Simulation summary

Q: What does G₀W₀@r2SCAN + r2SCAN relaxation energies give for the point defect Ta_Si in HfSiO4 (hafnium(IV) silicate) (space group #141) (remark: spin-orbit coupling matters here, and is left out; less sure for a partly filled d or f shell; an unsure finite-size correction; the host's gap may be too narrow; not converged with the cell's size; not checked against measurements)?
A: The trap level Et − Ev (2-/4-) is 6.88 eV.

Task: estimate the r2SCAN meta-GGA result for Mg on C's site next to a vacancy of C in C (space group Fd-3m) (net spin 3 μB at charge -1 and 2 μB at charge -2) (remark: the spin is unsure; this method missed its lab check).
Answer: trap level Et − Ev (1-/2-) 2.51 eV and trap depth Ec − Et (1-/2-) 1.84 eV

Task: estimate the DD-r2SCAN result for a N_O-N_O pair in θ-aluminum(III) oxide (lowest-energy configuration for each charge state) (remark: the pair may not be bound; its two charges lie on unlike sites or axes; not checked against measurements).
Answer: trap level Et − Ev (0/2-) 5.11 eV, pressure derivative of the (0/-2) level position above the valence-band maximum 12 meV/GPa and ∂(E_CBM − ε(0/-2))/∂P 33 meV/GPa

Task: estimate the HSEsol result for a V_Zn-In_Zn pair in zincite (zinc monoxide) (lowest-energy configuration for each charge state) (remark: not checked against measurements).
Answer: trap level Et − Ev (0/1-) 0.74 eV, pressure derivative of the (0/-1) level position above the valence-band maximum -13 meV/GPa and ∂(E_CBM − ε(0/-1))/∂P 28 meV/GPa

Q: What does HISS give for a vanadium-for-B substitution in BN (boron nitride) (space group #216) (total magnetization (μB): 1 for q = +1, 2 for q = 0) (remark: this method missed its lab check)?
A: The trap level Et − Ev (1+/0) is 2.06 eV and the trap depth Ec − Et (1+/0) is 4.59 eV.

Q: What does HSE06 hybrid DFT give for a vacancy of La in rhombohedral LaAlO3 (space group R-3c) (net spin 4 μB at charge +1 and 3 μB at charge 0) (remark: the spin is unsure)?
A: The trap level Et − Ev (1+/0) is 0.26 eV and the trap depth Ec − Et (1+/0) is 5.21 eV.

Task: estimate the r2SCAN with HSE06 band edges result for interstitial Ni in MgZn3Se4 (space group P-43m) (an ordered alloy) (remark: a lower state may be missing; less sure for a partly filled d or f shell; the host's gap may be too narrow).
Answer: trap level Et − Ev (2+/1+) 0.47 eV, trap depth Ec − Et (2+/1+) 2.17 eV, trap level Et − Ev (1+/0) 1.51 eV and trap depth Ec − Et (1+/0) 1.13 eV

Q: What does r2SCAN meta-GGA give for the point defect Ga_P in zinc-blende gallium monophosphide (lowest-energy configuration for each charge state) (remark: the spin is unsure; not checked against measurements)?
A: The trap level Et − Ev (0/1-) is 0.59 eV, the pressure derivative of the (0/-1) level position above the valence-band maximum is -2 meV/GPa and the ∂(E_CBM − ε(0/-1))/∂P is -17 meV/GPa.

Q: What does G₀W₀@r2SCAN + r2SCAN relaxation energies give for the point defect Pt_i in ordered ZnSe0.25S0.75 (space group #215) (alloy with ordered site occupancies) (remark: a lower state may be missing; spin-orbit coupling matters here, and is left out; less sure for a partly filled d or f shell; the host's gap may be too narrow; not converged with the cell's size; not checked against measurements)?
A: The trap level Et − Ev (2+/1+) is 0.64 eV and the trap level Et − Ev (1+/0) is 0.95 eV.

Q: What does HISS give for the point defect Cu_Ge in rutile germanium(IV) oxide (total magnetization (μB): 2 for q = -1, 1 for q = -2) (remark: this method missed its lab check)?
A: The trap level Et − Ev (1-/2-) is 2.76 eV and the trap depth Ec − Et (1-/2-) is 2.28 eV.

Task: estimate the r2SCAN meta-GGA result for S on O's site next to S on O's site in α-quartz SiO2 (space group P3221) (in its lowest form at each charge) (remark: its two charges lie on unlike sites or axes; not checked against measurements).
Answer: trap level Et − Ev (1+/0) 1.49 eV, pressure derivative of the (+1/0) level position above the valence-band maximum 57 meV/GPa and ∂(E_CBM − ε(+1/0))/∂P 36 meV/GPa

Task: estimate the DD-r2SCAN result for a V_Ga-C_As pair in zinc-blende gallium monoarsenide (space group #216) (total magnetization (μB): 2 for q = -2, 1 for q = -3) (remark: the pair isn't bound at some charges).
Answer: trap level Et − Ev (2-/3-) 0.69 eV and trap depth Ec − Et (2-/3-) 0.66 eV

Q: What does G₀W₀@r2SCAN + r2SCAN relaxation energies give for the point defect Pt_Al in ordered In0.25Al0.75As (space group #215) (alloy with ordered site occupancies) (remark: spin-orbit coupling matters here, and is left out; may be too deep; less sure for a partly filled d or f shell; not converged with the cell's size; not checked against measurements)?
A: The trap level Et − Ev (1-/2-) is 1.88 eV.

Q: What does HSE06 hybrid DFT give for interstitial Cu in luzonite Ga3AlAs4 (space group P-43m) (an ordered alloy) (remark: a lower state may be missing; the guest may have taken a host atom's site; less sure for a partly filled d or f shell; a charge may not be stable; this method missed its lab check)?
A: The trap level Et − Ev (1+/1-) is 1.58 eV and the trap depth Ec − Et (1+/1-) is 0.09 eV.

Q: What does DD-RSH-CAM give for the point defect Nb_Pb in ordered PbZr0.5Ti0.5O3 (space group #160) (3a site, CN = 9 (O), d_avg = 2.77 Å) (remark: less sure for a partly filled d or f shell)?
A: The trap level Et − Ev (0/1-) is 4.02 eV and the trap depth Ec − Et (0/1-) is 0.39 eV.

Task: estimate the HSE06 on r2SCAN geometries result for antimony interstitial in amorphous Si3N4 (averaged over the lowest-energy site in each cell) (remark: not checked against measurements; a learned potential made the glass; charge or spin leaves the guest in some cells; the guest binds to a flaw of the glass in some cells).
Answer: trap level Et − Ev (1+/0) 2.28 eV

Q: What does DD-r2SCAN give for the point defect Sb_N in wurtzite aluminium nitride (space group #186) (total magnetization (μB): 0 for q = +6, 1 for q = +5) (remark: one charge is never the lowest (negative U); an unsure charge correction)?
A: The trap level Et − Ev (6+/5+) is 1.29 eV and the trap depth Ec − Et (6+/5+) is 5.35 eV.

Task: estimate the DD-r2SCAN result for a H_i-Sc_Si pair in 4H-carborundum (lowest-energy configuration for each charge state) (remark: not checked against measurements).
Answer: trap level Et − Ev (0/2-) 2.73 eV, pressure derivative of the (0/-2) level position above the valence-band maximum 5 meV/GPa and ∂(E_CBM − ε(0/-2))/∂P -2 meV/GPa

Task: estimate the HISS result for a V_O-Ba_Hf pair in m-hafnium(IV) oxide (O site with Hf coordination number 3 and average bond distance 2.08 Å, supercell moment 0 μB for charge 0, 1 μB for charge -1) (remark: this method missed its lab check).
Answer: trap level Et − Ev (0/1-) 5.34 eV and trap depth Ec − Et (0/1-) 1.24 eV

Q: What does r2SCAN meta-GGA give for an O_i-V_Ge pair in α-germanium (total magnetization (μB): 0 for q = 0, 1 for q = -1) (remark: depends on the cell's size; this method missed its lab check)?
A: The trap level Et − Ev (0/1-) is 0.15 eV and the trap depth Ec − Et (0/1-) is 0.30 eV.

Task: estimate the HSE06 hybrid DFT result for Nb on Ca's site in CaF2 (space group Fm-3m) (remark: less sure for a partly filled d or f shell; the host's gap may be too narrow).
Answer: trap level Et − Ev (3+/2+) 3.48 eV, trap depth Ec − Et (3+/2+) 5.96 eV, trap level Et − Ev (2+/1+) 4.68 eV, trap depth Ec − Et (2+/1+) 4.76 eV, trap level Et − Ev (1+/0) 8.08 eV and trap depth Ec − Et (1+/0) 1.37 eV

Task: estimate the DD-r2SCAN result for a Ni_i-S_Si pair in elemental silicon-I (lowest-energy configuration for each charge state).
Answer: trap level Et − Ev (1+/0) 0.50 eV, pressure derivative of the (+1/0) level position above the valence-band maximum -18 meV/GPa and ∂(E_CBM − ε(+1/0))/∂P 1 meV/GPa

Task: estimate the DD-RSH-CAM result for the point defect C_O in zircon (ZrSiO4) (remark: an unsure finite-size correction).
Answer: trap level Et − Ev (6+/4+) 2.60 eV and trap depth Ec − Et (6+/4+) 5.40 eV

Q: What does HSE06 hybrid DFT give for a Ti_Zr-Mg_Zr pair in monoclinic zirconium(IV) oxide (lowest-energy configuration for each charge state) (remark: not checked against measurements)?
A: The trap level Et − Ev (0/2-) is 1.38 eV, the pressure derivative of the (0/-2) level position above the valence-band maximum is 4 meV/GPa and the ∂(E_CBM − ε(0/-2))/∂P is -8 meV/GPa.

Task: estimate the rev-vdW-DF2 result for an adatom of Pt on free-standing monolayer 1T-SnSe2 (remark: the adatom has sunk in, nearly as a split interstitial; such values missed their lab check).
Answer: trap level Et − Ev (2+/1+) -0.29 eV, trap depth Ec − Et (2+/1+) 1.00 eV, CTL (+2/+1) w.r.t. vacuum -6.46 eV, trap level Et − Ev (1+/0) 0.13 eV, trap depth Ec − Et (1+/0) 0.58 eV and CTL (+1/0) w.r.t. vacuum -6.04 eV

Q: What does HSE06 hybrid DFT give for the point defect Ni_Sn in rutile tin(IV) oxide (space group #136) (total magnetization (μB): 1 for q = +1, 0 for q = 0)?
A: The trap level Et − Ev (1+/0) is 0.36 eV and the trap depth Ec − Et (1+/0) is 2.50 eV.

Task: estimate the rev-vdW-DF2 result for an adatom of Ni on free-standing monolayer SnS (puckered) (remark: the same atoms are lower as another defect; such values missed their lab check).
Answer: trap level Et − Ev (1+/0) 0.27 eV, trap depth Ec − Et (1+/0) 1.24 eV and CTL (+1/0) w.r.t. vacuum -4.52 eV

Q: What does HSE06 hybrid DFT give for oxygen interstitial (O_i) in a-In-Ga-Zn-O with In:Ga:Zn = 1:1:2 (at a site where it rests at charge 0 as a peroxide ion, with O bonded to Zn at 1.97 Å, In at 2.17 Å, and O bonded to Zn at 2.06 Å, Zn at 2.06 Å, Zn at 2.41 Å) (remark: a learned potential made the glass; not checked against measurements, and a related check on crystals missed; one site in one model)?
A: The trap level Et − Ev (0/2-) is 1.75 eV.

Q: What does HSE06 hybrid DFT give for the point defect Ir_Al in ordered In0.25Al0.75P (space group #215) (alloy with ordered site occupancies) (remark: spin-orbit coupling matters here, and is left out; less sure for a partly filled d or f shell; the host's gap may be too narrow)?
A: The trap level Et − Ev (1+/0) is 0.81 eV, the trap depth Ec − Et (1+/0) is 1.59 eV, the trap level Et − Ev (0/1-) is 1.61 eV and the trap depth Ec − Et (0/1-) is 0.80 eV.

Q: What does DD-PBE0 on r2SCAN geometries give for cobalt interstitial in amorphous Si4O5N2 (averaged over the lowest-energy site in each cell) (remark: not checked against measurements; a learned potential made the glass)?
A: The trap level Et − Ev (2+/1+) is 3.07 eV.

Q: What does r2SCAN meta-GGA give for O_i in amorphous InGaZnO4 with a low mass density of 5.24 g/cm³ (at a site where it rests at charge 0 as a peroxide ion, with O bonded to Ga at 1.99 Å, In at 2.21 Å, and O bonded to Zn at 2.07 Å, In at 2.25 Å, Zn at 2.29 Å) (remark: a learned potential made the glass; not checked against measurements, and a related check on crystals missed; a single hole may be bound too weakly; one site in one model; includes a lasting rearrangement of the glass; a lower form of another sort isn't counted; the holes would rather be in the valence band)?
A: The trap level Et − Ev (1-/2-) is -0.25 eV.

Q: What does HSE06 + a hydrogenic model with r2SCAN's band mass give for the point defect Au_i in γ-indium(II) selenide (remark: a lower state may be missing; spin-orbit coupling matters here, and is left out; less sure for a partly filled d or f shell; this method missed its lab check)?
A: The trap level Et − Ev (1+/0) is 1.13 eV and the trap depth Ec − Et (1+/0) is 0.02 eV.